Computed values

Calculations on the aluminum–fluorine complex (Al<sub>Ga</sub>–F<sub>N</sub>) in GaN (charge +1, spin 1/2, about Cs symmetry, nucleus: Ga with 4 N at 1.94 to 1.95 Å, 3.13 Å from the atom with the most spin, mean of 2 alike) with DD-PBE0 on HSE06 geometries (remark: this charge is never the stable one; the sign means little, as η is near 1) yield a quadrupole coupling eQVzz/h of ⁶⁹Ga of -3.61 MHz.
Calculations on the lithium–titanium complex (Li<sub>Ga</sub>–Ti<sub>Ga</sub>) in beta-Ga<sub>2</sub>O<sub>3</sub> [C2/m] (charge +2, spin 3/2, on the Ga site with 4 O at a mean 1.84 Å and the Ga site with 6 O at a mean 2.00 Å, about Cs symmetry, nucleus: Ga with 4 O at 1.82 to 1.89 Å, 3.54 Å from the atom with the most spin, mean of 2 alike) with HSE06 (remark: the ground state is unsure) yield a quadrupole coupling eQVzz/h of ⁶⁹Ga of 24.2 MHz, a field-gradient asymmetry η of 0.77, a net spin on the atom (in its Voronoi cell) of -0.006 electrons, a net s spin on the atom (in its PAW sphere) of -0.005 electrons, a net p spin on the atom (in its PAW sphere) of -0.010 electrons and a net d spin on the atom (in its PAW sphere) of 0.005 electrons.